Simulation summary

[PBEsol ΔSCF on r2SCAN geometries] 4H-silicon carbide, P substituting for C adjacent to the C self-interstitial, 4H polytype, charge -1, on the C site with 4 Si at 1.88 to 1.90 Å, atom: P with 4 Si at 2.12 to 2.16 Å, part of the defect (remark: such values missed their lab check, which had only other elements): core-level P 2p binding-energy shift (relative to P on Si's site at charge +1) = -3.87 eV
[HSE06 ΔSCF on r2SCAN geometries] indium phosphide, As substituting for In, charge 0, atom: P with 1 As at 2.51 Å and 3 In at 2.57 Å, 2.5 Å from the defect (remark: such values missed their lab check, which had only other elements; one k-point can split like atoms by about 0.3 eV): core-level P 2p binding-energy shift (relative to the perfect crystal) = 0.00 eV
[PBEsol ΔSCF on r2SCAN geometries] β-silicon nitride, Ge substituting for Si adjacent to P substituting for Si, charge -1, atom: P with 3 N at 1.73 to 1.77 Å, part of the defect (remark: such values missed their lab check, which had only other elements): core-level P 2p binding-energy shift (relative to P on Si's site at charge +1) = -3.22 eV